Calculated properties

Within r2SCAN-D4/SMD//B3LYP-D4, the cleavage of the Si–N bond by aqueous HF₂⁻ in the Si(CH₃)₂(NH₂)-NHSiH₃ cluster model of SiCN (plus 3 explicit H2O, etchant conc. 1 M, proceeding associatively) (remark: this method missed its lab check; probably overstates the barrier, as another protonated group would leave first; ωB97M-V's Si-N barriers are far below those from measured etch rates) is found to have a Gibbs energy barrier at 25 °C (largest rise from the reactants or any minimum reached first) of 69.6 kJ/mol and a log10 of the Eyring rate per bond in s⁻¹ (25 °C, 1 mol/L of etchant) of 0.6. the aqueous cleavage of the Ge-N bond of Ge(OH)3-NHGe(OH)3 (a cluster model of the oxidised surface of a nitride of Ge) by HF2⁻ (3 further explicit waters, etchant at 1 mol/L, an alternative to the lowest path found, associative path) was studied in PBE0-D3(BJ)/SMD//B3LYP-D4 (remark: this method missed its lab check), where its Gibbs energy barrier at 25 °C (largest rise from the reactants or any minimum reached first) equals 27.4 kJ/mol. the aqueous cleavage of the Si-Si bond of SiH3-SiH3 (a cluster model of silicon) by water (helped by F⁻) (direct reaction in 1 M etchant without forming an adduct, 3 extra explicit solvent waters) was studied in LC-ωPBE-D3(BJ)/SMD//B3LYP-D4 (remark: this method missed its lab check; rough, as its top isn't a saddle), where its Gibbs energy barrier at 25 °C (largest rise from the reactants or any minimum reached first) equals 122.8 kJ/mol and its log10 of the Eyring rate per bond in s⁻¹ (25 °C, 1 mol/L of etchant) equals -8.7. acid hydrolysis of the Si–N bond in the silicon nitride cluster model Si(NH₂)₂F-NH₂ by H₃O⁺ in aqueous solution (3 added explicit waters, c(etchant) = 1 mol/L, associative path instead of the lowest path located) was studied in DLPNO-CCSD(T)/CBS//B3LYP-D4 plus ωB97M-V/SMD solvation (remark: this method missed its lab check; ωB97M-V's Si-N barriers are far below those from measured etch rates), where its Gibbs energy barrier at 25 °C (largest rise from the reactants or any minimum reached first) equals 55.4 kJ/mol. the attack of F⁻(aq) that cleaves the In–O linkage in In(OH)₂(H₂O)–OSi(OH)₃ (a molecular model of indium silicate) (microsolvated by 3 additional H2O, etchant at 1 M, associative route (new group binds the metal first), not the lowest identified) was studied in ωB97M-V/SMD//B3LYP-D4 (remark: this method missed its lab check; the metal has fewer neighbors than in many solids, so may react far more easily than its film; the metal may hold too few waters; ωB97M-V's barriers on metals are below measured ones; forms with a further bridge, which can be much lower, were left out), where its Gibbs energy barrier at 25 °C (largest rise from the reactants or any minimum reached first) equals 39.4 kJ/mol. Within PBE0-D3(BJ)/SMD//B3LYP-D4, acid hydrolysis of the Si–N bond in the silicon nitride cluster model Si(NH₂)₂F-NHSiH₃ by H₃O⁺ in aqueous solution (2 added explicit waters, c(etchant) = 1 mol/L, associative path instead of the lowest path located) (remark: this method missed its lab check; rough, as a constrained structure stands in for a saddle; ωB97M-V's Si-N barriers are far below those from measured etch rates) is found to have a Gibbs energy barrier at 25 °C (largest rise from the reactants or any minimum reached first) of 55.2 kJ/mol. Within PBE0-D3(BJ)/SMD//B3LYP-D4, the aqueous cleavage of the Hf-O bond of Hf(OH)3-OAl(OH)2(H2O) (a cluster model of doped or mixed HfO2) by H2O2 (keeping its O-O bond) (3 added explicit waters, c(etchant) = 1 mol/L, via initial addition of the new group to the metal) (remark: this method missed its lab check; the metal has fewer neighbors than in many solids, so may react far more easily than its film; the metal may hold too few waters; ωB97M-V's barriers on metals are below measured ones; forms with a further bridge, which can be much lower, were left out) is found to have a Gibbs energy barrier at 25 °C (largest rise from the reactants or any minimum reached first) of 42.2 kJ/mol and a log10 of the Eyring rate per bond in s⁻¹ (25 °C, 1 mol/L of etchant) of 5.4. the aqueous reaction Si(NH₂)₂(OH)-NHSiH₃ + OH⁻ (Si–N scission, SiN_x cluster model) (1 further explicit water, etchant at 1 mol/L, associative path) was studied in LC-ωPBE-D3(BJ)/SMD//B3LYP-D4 (remark: this method missed its lab check; with so few waters the separated reactants lie too high, so the etchant seems too reactive; ωB97M-V's Si-N barriers are far below those from measured etch rates), where its Gibbs energy barrier at 25 °C (largest rise from the reactants or any minimum reached first) equals 51.1 kJ/mol and its log10 of the Eyring rate per bond in s⁻¹ (25 °C, 1 mol/L of etchant) equals 3.8. the cleavage of the Si–O bond in Si(OH)₃-OH by aqueous HF (3 added explicit waters, c(etchant) = 1 mol/L, associative path instead of the lowest path located) was studied in DLPNO-CCSD(T)/CBS//B3LYP-D4 plus ωB97M-V/SMD solvation (remark: this method missed its lab check), where its Gibbs energy barrier at 25 °C (largest rise from the reactants or any minimum reached first) equals 73.7 kJ/mol. Within DLPNO-CCSD(T)/CBS//B3LYP-D4 plus ωB97M-V/SMD solvation, the aqueous reaction of water with the SiGe model cluster SiH₂(OH)-GeH₃ that breaks the Si–Ge bond (associative reaction in pure water with 3 more waters included explicitly) (remark: this method missed its lab check; ωB97M-V's barriers for Ge and SiGe are far above those from measured etch rates) is found to have a Gibbs energy barrier at 25 °C (largest rise from the reactants or any minimum reached first) of 100.9 kJ/mol and a log10 of the Eyring rate per bond in s⁻¹ (25 °C, in pure water) of -4.9. Within r2SCAN-D4/SMD//B3LYP-D4, Si-Ge bond breaking by F⁻(aq) in SiGe modeled as a Si(GeH₃)₃-GeH₃ cluster (plus 3 explicit H2O, etchant conc. 1 M, proceeding associatively) (remark: this method missed its lab check; ωB97M-V's barriers for Ge and SiGe are far above those from measured etch rates) is found to have a Gibbs energy barrier at 25 °C (largest rise from the reactants or any minimum reached first) of 102.4 kJ/mol and a log10 of the Eyring rate per bond in s⁻¹ (25 °C, 1 mol/L of etchant) of -5.2. Si-H bond oxidation by aqueous HO₂⁻ (SiGe cluster model Si(GeH₃)₃-H) (1 M etchant, +3 explicit H2O, multi-step oxidation) was studied in LC-ωPBE-D3(BJ)/SMD//B3LYP-D4 (remark: this method missed its lab check), where its Gibbs energy barrier at 25 °C (largest rise from the reactants or any minimum reached first) equals 120.9 kJ/mol and its log10 of the Eyring rate per bond in s⁻¹ (25 °C, 1 mol/L of etchant) equals -8.4.